Calculated properties

HISS predicts that a neutral vacant P site (site 3 of 3) in In$_{4}$P$_{3}$Sb (R3m, rhombohedral) (32-atom cell) (remark: doubtful) has a total spin moment per cell of 0.250 Bohr magnetons and a maximum site-projected spin moment of 0.037 Bohr magnetons.
DFT-HSE06 gives CdGa5Al5O16 (Cm) a calculated max. energy gap near E$_{F}$ of 4.321 eV and a calculated highest occupied to lowest unoccupied eigenvalue gap of 4.321 eV.
DFT-r2SCAN predicts that ZrTi6Ge4 (R-3m) has a density of states within about 0.4 eV of the Fermi energy of 0.902 states/eV per atom.
DFT-PBEsol gives the CoNi(001) surface (C2/m, monoclinic) (7.5 Å film) a mean nearest-neighbour (NN) spacing of 2.395 Å, a slab thickness between the outermost nuclei of 5.851 Å and a shortest interatomic contact of 2.382 Å.
DFT-PBEsol predicts that the (100) surface of HoNi2B2C (I4/mmm) (5.2 Å film) has a density of states within about 0.2 eV of the Fermi energy of 1.059 states/eV per atom, a spin polarization near E$_{F}$ of -56.48 % and a maximum site-projected spin moment of 3.704 Bohr magnetons.
TM predicts that Au replacing Rh (8-fold site) in Rh$_{3}$NiZn$_{4}$ (P4/mmm, tetragonal) (1 in 12) (remark: doubtful: it includes the strain energy of another functional's geometry) has a substitutional energy of -0.1 eV.
DFT-r2SCAN gives a neutral Al vacancy (3-fold site) in ErAl3C3 (P63/mmc) (42-atom cell, from the pure elements) a formation energy E$_{f}$ of 5.9 eV.
DFT-PBEsol predicts that the (010) surface of BaZnO2 (Pna21) (11.0 Å film) has a calculated bandgap of 2.2 eV.
SevenNet-0 (machine-learned potential) predicts that Pt$_{6}$AlIn (Fm$\bar{3}$m, cubic) has a bulk modulus B of 221 GPa.
DFT-HSE06 gives O replacing F in CsCl-type potassium fluoride (1 in 16) a calculated max. energy gap near E$_{F}$ of 4.303 eV, a calculated highest occupied to lowest unoccupied eigenvalue gap of 2.518 eV, a total spin moment per cell of 1 Bohr magnetons and a maximum site-projected spin moment of 0.939 Bohr magnetons. Experiment gives undoped KF (Fm-3m) a band gap of 11.0 eV.
DFT-r2SCAN predicts that Ni replacing Co (site 4 of 4) in Mo$_{2}$Ru$_{3}$Co$_{2}$ (P3m1, trigonal) (25% Ni) has a density of states within about 0.4 eV of the Fermi energy of 0.939 states/eV per atom, a spin polarization near E$_{F}$ of -19.34 %, a total spin moment per cell of 6.046 Bohr magnetons and a maximum site-projected spin moment of 2.033 Bohr magnetons.
PET-OMAD-S+D3(BJ) (machine-learned potential) predicts that a neutral Al-on-Ga antisite (site 4 of 5) in Ga$_{5}$AlP$_{2}$As$_{4}$ (Pmm2, orthorhombic) (24-atom cell, from the pure elements) has a formation energy E$_{f}$ of -0.2 eV.